Calculated properties

An interstitial N atom (N_i) in InGaZnO4 in P2/m (Ga and Zn ordered in rows, charge +2, C1 symmetry, local vibrational mode: the 3rd highest of 3 found about its light atoms, mostly of atoms other than the defect's N) was studied in r2SCAN meta-GGA (remark: its lab check passed, but had no case like this; further local modes may be missing), where its harmonic wavenumber shift Δν for ¹⁵N-for-¹⁴N substitution at the defect's nitrogen atom equals -1.1 cm^-1.